Simulation summary

At the DFT-PBEsol level, the cobalt nickel ruthenium silicide CoNi2RuSi8 [P4/mmm] (remark: doubtful: it includes the strain energy of another functional's geometry) shows a ΔHf of -0.46 eV per atom. At the DFT (r2SCAN) level, intermetallic CuNi11Al4 [Pm-3m] shows a ΔHf of -0.36 eV per atom.